The reaction O-SiH2(NHtBu)* → O-SiH2(NH2)* + Me2C=CH2 (alkene elimination; following O-H* + SiH2(NHtBu)2 → O-SiH2(NHtBu)* + tBuNH2; the grafted Si is bonded to one O of the surface) on α-cristobalite SiO2(101) with 4.9 single Si-OH groups per nm² (1.63 nm² slab cell) was studied in r2SCAN+rVV10, where its Bader charge of the reacting O atom at the transition state equals -1.51 e and its Bader charge of the reacting N atom at the transition state equals -1.48 e.